First-principles data

DFT-HSE06 run on CsCl-type ZnMn, in the TaMn lattice finished: net magnetic moment μ = 2.0 μ_B/atom